Computed values

Crystal	Case	Theory	Change in the cell's outward dipole (at the transition state, from the surface before the step) [e Å]	Hirshfeld charge of the reacting Si atom (at the transition state) [e]	Hirshfeld charge of the reacting Ge atom (at the transition state) [e]	Hirshfeld charge of the reacting Cl atom (at the transition state) [e]	Hirshfeld charge of the reacting H atom (at the transition state) [e]	Change in the cell's outward dipole (after the step, with any gaseous product gone, from the surface before the step) [e Å]
Si(111) surface with each topmost Si atom bonded to one H atom	etch step (*Si)GeF3 + HCl(g) → *SiH + GeClF3(g) (HCl breaking the last Ge-Si back bond), cell area 1.15 nm²	r2SCAN+rVV10	-0.04	0.04	0.54	-0.10	0.00	0.58